| crystal | symmetry | system | theory | WF [eV] |
|---|---|---|---|---|
| VNiGe | P2₁/m | (001) surface, 20.1 Å film | r²SCAN+rVV10 | 4.31 |
| V2WRh | P4/mmm | (110) surface, 6.4 Å film | r²SCAN | 4.68 |
| La2WMoC3 | Cm | (010) surface, 3.4 Å film | r²SCAN | 2.04 |
| YCu4Zn2 | I4/mmm | (101) surface, 11.6 Å film | HISS | 4.51 |